At the r2SCAN level, Ti4CoPd (P4/mmm) shows a volume of 15.2 Å³/atom.